Computed values

compound & case & theory & remark & result \\
\hline
fluorinated alpha-Al2O3(0001), 15.3 F/nm² & ligand transfer F* + Al(CH3)3 → CH3* + AlF(CH3)2, which hands CH3 to a top Al atom (originally bonded to 3 O and 3 F), 1.37 nm² cell & r2SCAN+rVV10 & not checked against measurements; a surface atom is also pulled from its site & reaction energy (from the separated reactants to the adsorbed products, before desorption) 0.35 eV \\
c-[C(C)CHCHCHCH]* + O* → c-[C(C)CCHCHCH]* + OH* on Ir(211) & - & optB88-vdW//rev-vdW-DF2 & not checked against measurements & reaction energy (each species adsorbed separately) 0.26 eV \\
the reaction AlFI* → AlF* + I* on Al/Ir-terminated IrAl(110) & - & RPBE//rev-vdW-DF2 & this method puts whole depositions too far uphill & reaction energy (each species adsorbed separately) -0.45 eV \\
elementary step SiHOCH(CH2N(CH3)2)(CH3)* → dmap* + SiH* on NiSi(111) with Ni/Si termination & dmap: 1-dimethylamino-2-propoxide & RPBE//rev-vdW-DF2 & not checked against measurements; the surface itself rearranges & reaction energy (each species adsorbed separately) -1.19 eV \\
Langmuir–Hinshelwood step MoO2Cl2* + BH2* → MoO2Cl* + BH2Cl* on Mo(111) & - & rev-vdW-DF2 & this method puts whole depositions too far uphill & reaction energy (each species adsorbed separately) 0.50 eV \\
clean GaP(110) surface & reaction Te (adatom) + P (top layer) → Te (top layer) + P (adatom) (an adatom's exchange into the top layer), 1.25 nm² cell & HSE06-D3(BJ)//r2SCAN+rVV10 & not checked against measurements & reaction energy 0.85 eV; reaction energy (to the product, at the best site found) 0.59 eV \\
elementary step SiHI3* + * → SiI3* + H* on TaSi2(10-12) with Si termination & - & optB88-vdW//rev-vdW-DF2 & not checked against measurements & reaction energy (each species adsorbed separately) -1.07 eV \\
elementary step CH3CCC(CH3)O* + * → CH3CCCCH3* + O* on RuAl(100) with Al termination & - & rev-vdW-DF2 & not checked against measurements & reaction energy (each species adsorbed separately) -0.25 eV \\
SiHN(CH3)2* dissociation to SiN(CH3)2* and H* on C54-phase TiSi2(131) with mixed Si/Ti termination (indexed with a < b < c) & - & rev-vdW-DF2 & not checked against measurements & reaction energy (each species adsorbed separately) -0.03 eV \\
bare Pt(111) slab & reaction Mo(C6H6)2 → C12H11Mo* + H* (by C-H scission), 1.07 nm² cell & RPBE//r2SCAN+rVV10 & not checked against measurements; its electronic state is in doubt & reaction energy (from the separated reactants to the adsorbed products, with the surface annealed) 0.40 eV \\
elementary step SiClN(CH3)2* + * → SiN(CH3)2* + Cl* on Mo3Si(110) with Si termination & - & RPBE//rev-vdW-DF2 & not checked against measurements & reaction energy (each species adsorbed separately) 0.38 eV \\
a-Si2N2O & reaction Si-O + H2O → Si-OH + H-O of one molecule with one Si-O bond, at one 1.67 Å bond picked for a low product, with the attacked Si bonded to 2 O and 2 N, and the leaving O to 2 Si at an angle of 89° to the bond & rev-vdW-DF2 on r2SCAN+rVV10 geometries & the same calculation in r2SCAN+rVV10 missed its lab check on reaction energies; a learned potential made the glass; other bonds change too & reaction energy (from the free gas and the empty glass, negative if favourable) -0.70 eV \\
the reaction Ta(CH3)3Cl* + AlH(CH3)2Cl* → TaH(CH3)3Cl* + Al(CH3)2Cl* on Al-terminated Al3Ta(110) & - & r2SCAN+rVV10//rev-vdW-DF2 & this method puts whole depositions too far uphill & reaction energy (each species adsorbed separately) -0.33 eV \\
process Mo(NH2)I2(a) → Mo(HI)(NH)I(a) on a β-Mo2N(001) slab terminated by Mo/N & - & optB88-vdW//rev-vdW-DF2 & this method puts whole depositions too far uphill; the program warned about an electronic state & reaction energy (each species adsorbed separately) 2.20 eV \\
W(110) with 3.5 F per nm² on its terrace & etch step *WF4 + *F → WF5(g) (the W is an adatom, and takes F from the terrace), 1.13 nm² cell & r2SCAN+rVV10 & not checked against measurements; the open-shell product is less sure; the reference surface isn't in its lowest form; the surface rearranged as it relaxed & reaction energy (to the separated products) 5.08 eV; desorption energy of the gaseous product 4.34 eV; desorption energy of the gaseous product (from its lowest adsorbed form found) 4.44 eV \\
Al(CH3)2ClI(ads) → Al(CH3)2Cl(ads) + I(ads) on Al-terminated γ-TiAl(110) & - & rev-vdW-DF2 & this method puts whole depositions too far uphill & reaction energy (each species adsorbed separately) -0.19 eV \\